DFT results

According to PBEsol, the (001) surface of SrMg4Ag2 (P42/mnm) (6.8 Å film) (remark: doubtful) has a density of electronic states g(E) within roughly 0.2 eV on either side of the Fermi level of 0.525 states/eV per atom.
According to PBEsol, the Pt2Ni3Al5(1 1 0) surface (P2/m, monoclinic) (d_slab = 8.2 Å) has a density of electronic states g(E) within roughly 0.2 eV on either side of the Fermi level of 0.538 states/eV per atom.